- amorphous oxide with a metal composition of In:Ga:Zn = 5:1:3, Ga atom (bonded to 4 O; 3.21 Å from the defect) at interstitial H (charge -1; as H on metal; nearest metals Zn at 1.7 Å, In at 1.8 Å, Zn at 2.6 Å, Zn at 3.1 Å and Ga at 3.2 Å): HSE06 on r2SCAN geometries (remark: such values missed their lab check; a learned potential made the glass; usually not the lowest form at this charge) quadrupole interaction constant C_Q of the ⁷¹Ga nucleus 12.5 MHz
- HfO₂ [P4₂/nmc], N_O: r²SCAN number of unpaired spins in charge state +5 0.0, number of unpaired spins in charge state +4 1, number of unpaired spins in charge state +3 0.0, number of unpaired spins in charge state +2 1, number of unpaired spins in charge state +1 0.0, number of unpaired spins in charge state -1 0.0
- zinc-blende AlP [F-43m], Sb on Al's site, neutral, 1e20 defects/cm³, 300 K, relaxation-time approximation: r2SCAN + T-matrix and Boltzmann transport (remark: this method missed its lab check) frequency below which phonons contribute 50% of κ_L 4.4 THz, phonon mean free path (MFP) at which cumulative κ reaches 50% of the total 34 nm
- methylated a-SiO₂ (SiOCH model) with 2.8 Si-CH₃ and 1.4 OH per nm², reaction O-H* + Hf(MeCp)2Me2 → O-Hf(MeCp)Me2* + MeCpH (Hf(MeCp)2Me2 = dimethylbis(methylcyclopentadienyl)hafnium), at a gas pressure of 10 Pa, in a 1.45 nm² simulation cell: transition-state theory on rev-vdW-DF2//r2SCAN+rVV10 (remark: this method missed its lab check on sticking probabilities; one patch of a glass that a learned potential made; the slab may have a lower form; with estimated vibrations) log10 of the net rate per site in s⁻¹ at 150 °C, for this reaction in the absence of competing ones -9.5, log10 of the net rate per site in s⁻¹ at 250 °C, for this reaction in the absence of competing ones -8.2, log10 of the net rate per site in s⁻¹ at 350 °C, for this reaction in the absence of competing ones -7.3, log10 of the net rate per site in s⁻¹ at 450 °C, for this reaction in the absence of competing ones -6.6
- gaseous CF3COOH, name: trifluoroacetic acid: B2GP-PLYP-D3(BJ)//ωB97X-D3(BJ) (remark: the ion is at best metastable) electron affinity E(optimized neutral) − E(optimized anion) -0.05 eV
- amorphous oxide with a metal composition of In:Ga:Zn = 1:3:6, O atom (neighbours Ga at 1.87 Å (which has 4 O), Zn at 2.07 Å (4 O), Zn at 2.07 Å (4 O), In at 2.24 Å (5 O)), quenched, defect-free, sample ID 3, 1 eV broadening applied, energy calibrant: measured ZnO peak: LAK with a full core hole on r2SCAN geometries (remark: not checked against measurements; a learned potential made the glass) maximum cross-section σ_max of the 1st of 3 O K-edge absorption peaks 1.39 Mb, oxygen K-edge photoabsorption cross section at peak 2 of 3 0.66 Mb, oxygen K-edge X-ray absorption cross section at peak 3 of 3 0.55 Mb
- F on O's site in a stack of amorphous ZrO2 between TiN(001) electrodes with 5.2 more O per nm², 1.9 Å from the electrode's outer plane at interface 1, at a site bonded to 1 Ti + 2 Zr, 8.6×10¹³ per cm²: PBEsol (remark: one site in one model) ΔN_Bader of the electrode due to the defect (positive for electrons gained) 0.31, atoms-in-molecules (AIM) net charge on the fluorine atom -0.78 e
- dissociation of COBr₂ into CBr₂ and O in the gas phase: B2GP-PLYP-D3(BJ)//ωB97X-D3(BJ) (remark: not checked against measurements) BDE(0 K) 7.28 eV